Computed values

Pd₅Pt₂ (C2/m) by HSE06 hybrid DFT → computed energy gap 0.0 eV
Cs₃MoS₃ (C2/m) by HSE06 hybrid DFT → computed energy gap 1.8 eV
FePd₂Te₆ (C2/m) by HSE06 hybrid DFT → computed energy gap 0.0 eV
Ba₃Co₂O₈ (R3̄m) by r²SCAN+U → computed energy gap 1.3 eV
SrNpIrO₆ (P3̄1c) by HSE06 hybrid DFT → computed energy gap 1.6 eV
CoFeRhSe₄ (P4₁22) by r2SCAN meta-GGA → computed energy gap 0.1 eV
CrAg7 (Fm-3m) by r2SCAN meta-GGA → computed energy gap 0.0 eV
TlLa₂Cl₇ (C2/m) by HSE06 hybrid DFT → computed energy gap 5.6 eV
MgAg4 (Immm) by r2SCAN meta-GGA → computed energy gap 0.0 eV
Na₂PuGeTe₄ (P2/m) by HSE06 hybrid DFT (remark: HSE06 closes the semilocal gap, though in our runs on magnetic salts it nearly always widened so narrow a gap, so its electrons may have settled in another state) → computed energy gap 0.0 eV
RuRh₅ (P4/mmm) by r2SCAN meta-GGA → computed energy gap 0.0 eV
BiAlO₃ (R3m) by HSE06 hybrid DFT → computed energy gap 4.0 eV
YNpO₄(OH)₂ (P1̄) by HSE06 hybrid DFT → computed energy gap 3.1 eV
CaPt₃Sn₂ (P6/mmm) by r2SCAN meta-GGA → computed energy gap 0.0 eV
Eu₅Sn₃H (I4/mcm) by r2SCAN meta-GGA → computed energy gap 0.0 eV
Sr₃In₈Ge₃ (Immm) by r2SCAN meta-GGA → computed energy gap 0.0 eV